formula	space group	case	method	remark	result
MgMo2Ni2Rh	I4mm	-	r2SCAN meta-GGA	-	density of states within about 0.4 eV of the Fermi level 0.692 states/eV per atom
Ru<sub>2</sub>Al<sub>3</sub>	#139	Pt<sub>Al</sub> center (next to 6 Al and 8 Ru), 1/15 substitution	GGA-PBEsol	-	density of states within about 0.4 eV of the Fermi level 0.281 states/eV per atom
CaRu<sub>2</sub>C<sub>2</sub>	#139	-	mBEEF	-	density of states within about 0.4 eV of the Fermi level 0.375 states/eV per atom
ScNi<sub>5</sub>Al<sub>4</sub>	#123	-	HSE06 hybrid DFT	-	density of states within about 0.4 eV of the Fermi level 0.350 states/eV per atom
CaZn3Ga	I4mm	Hg substituting for Ga, 1 in 5	HSE06 hybrid DFT	-	density of states within about 0.4 eV of the Fermi level 0.353 states/eV per atom
VNi<sub>14</sub>Ga	#123	-	GGA-PBEsol	-	density of states within about 0.4 eV of the Fermi level 1.381 states/eV per atom; spin polarisation near the Fermi level -35.40 %; largest spin moment on one atom 0.648 μB
TiTaCo<sub>2</sub>Al<sub>4</sub>	#25	Mo<sub>Ta</sub> center, 1/4 substitution	HSE06 hybrid DFT	-	density of states within about 0.4 eV of the Fermi level 0.252 states/eV per atom
Ca<sub>3</sub>Pt<sub>7</sub>Zn<sub>2</sub>	#12	V<sub>Zn</sub><sup>0</sup> center, calculated in a cell of 36 atoms	r2SCAN+SOC	-	density of states within about 0.4 eV of the Fermi level 0.493 states/eV per atom
Cr<sub>2</sub>RhN	#187	V<sub>Cr</sub><sup>0</sup> center, calculated in a cell of 36 atoms	SOGGA	-	density of states within about 0.4 eV of the Fermi level 0.953 states/eV per atom
IrZnGa<sub>4</sub>	#140	Zn<sub>Ga</sub><sup>0</sup> center, calculated in a cell of 24 atoms	GGA-PBEsol	-	density of states within about 0.4 eV of the Fermi level 0.425 states/eV per atom
Hf2GaC	R-3m	neutral Ga vacancy, 28-atom cell	HSE06 hybrid DFT	-	density of states within about 0.4 eV of the Fermi level 0.285 states/eV per atom
Nb<sub>2</sub>Mn<sub>3</sub>Al	#194	Zr<sub>Nb</sub> center, 1/12 substitution	HSE06 hybrid DFT	-	density of states within about 0.4 eV of the Fermi level 0.551 states/eV per atom; spin polarisation near the Fermi level 6.25 %; net spin moment of the cell 50.98 μB; largest spin moment on one atom 3.941 μB
Nb<sub>4</sub>CoAs	#124	-	vdW-DF-cx	-	density of states within about 0.4 eV of the Fermi level 0.846 states/eV per atom
CuNi5Ag6Al4	Fmm2	-	r2SCAN meta-GGA	-	density of states within about 0.4 eV of the Fermi level 0.475 states/eV per atom; energy of mixing from Cu3Ag3Al2 and Ni3Ag3Al2 in the Pmm2 structure -5.448 meV/atom
CaPdAlSi2	I-4m2	Ga substituting for Si, 1 in 18	HSE06 hybrid DFT	-	density of states within about 0.4 eV of the Fermi level 0.173 states/eV per atom
HfTi<sub>4</sub>NbN<sub>6</sub>	#6	Zr<sub>Ti</sub> center (site 4 of 4), 1/8 substitution	HSE06 hybrid DFT	-	density of states within about 0.4 eV of the Fermi level 0.298 states/eV per atom
Pt<sub>6</sub>Pd<sub>2</sub>Cu	#187	Ga<sub>Pt</sub> center (next to 3 Cu and 9 Pt), with 4.17% gallium	r2SCAN+SOC	doubtful	density of states within about 0.4 eV of the Fermi level 1.107 states/eV per atom
Zr5TaSb2	C2/c	As substituting for Sb, 1 in 8	HSE06 hybrid DFT	-	density of states within about 0.4 eV of the Fermi level 0.613 states/eV per atom
Pd6AgBi	P4/mmm	neutral N interstitial, 32-atom cell	OFR2	doubtful: the average over energy may be far from the value at the Fermi level itself, and can even change the other way	density of states within about 0.4 eV of the Fermi level 0.677 states/eV per atom
ordered LaGa<sub>0.5</sub>Al<sub>3.5</sub>	#115	Tl<sub>Al</sub> center (site 3 of 5), with 14.3% thallium	HSE06 hybrid DFT	-	density of states within about 0.4 eV of the Fermi level 0.424 states/eV per atom
Sc2HfZn6	P6/mmm	neutral Zn vacancy, 27-atom cell	vdW-DF3-opt2	-	density of states within about 0.4 eV of the Fermi level 0.722 states/eV per atom
ScRh2PtB	P2/m	Zn substituting for Pt, 1 in 6	HSE06 hybrid DFT	-	density of states within about 0.4 eV of the Fermi level 0.156 states/eV per atom
LaRhP	#109	Sr<sub>La</sub> center, 1/10 substitution	HISS	-	density of states within about 0.4 eV of the Fermi level 0.384 states/eV per atom
Ba<sub>3</sub>Rh<sub>4</sub>Sn<sub>4</sub>	#121	-	vdW-DF3-opt2	-	density of states within about 0.4 eV of the Fermi level 0.562 states/eV per atom
TiMo<sub>3</sub>S<sub>8</sub>	#25	V<sub>S</sub><sup>0</sup> center (site 1 of 4), calculated in a cell of 24 atoms	HSE03	-	density of states within about 0.4 eV of the Fermi level 0.146 states/eV per atom
Ba<sub>2</sub>Ag<sub>3</sub>Sn<sub>5</sub>	#21	La<sub>Ba</sub> center, 1/6 substitution	GGA-PBEsol	-	density of states within about 0.4 eV of the Fermi level 0.419 states/eV per atom
LaPd<sub>2</sub>Au	#51	Sr<sub>La</sub> center, 1/8 substitution	GGA-PBEsol	-	density of states within about 0.4 eV of the Fermi level 0.391 states/eV per atom
CoCrAs<sub>2</sub>(100) slab	#31	slab thickness = 3.5 Å	r2SCAN meta-GGA	-	density of states within about 0.4 eV of the Fermi level 0.523 states/eV per atom; spin polarisation near the Fermi level -18.66 %; largest spin moment on one atom 2.888 μB
TiAu<sub>4</sub>	#12	Ru<sub>Ti</sub> center, 1/6 substitution	BEEF-vdW	-	density of states within about 0.4 eV of the Fermi level 0.731 states/eV per atom; net spin moment of the cell 0.001 μB; largest spin moment on one atom 0.001 μB
Nb<sub>3</sub>W<sub>5</sub>	#229	-	HSE06 hybrid DFT	-	density of states within about 0.4 eV of the Fermi level 0.444 states/eV per atom
TiNb3Co8	P3m1	Sn substituting for Nb (next to 12 Co and 4 Nb), 1 in 9	r2SCAN meta-GGA	doubtful	density of states within about 0.4 eV of the Fermi level 1.179 states/eV per atom; spin polarisation near the Fermi level -23.81 %; net spin moment of the cell 34.93 μB; largest spin moment on one atom 1.768 μB
Ba<sub>2</sub>RuIrGa<sub>6</sub>	#225	Au<sub>Ru</sub> center, 1/4 substitution	GGA-PBEsol	-	density of states within about 0.4 eV of the Fermi level 0.395 states/eV per atom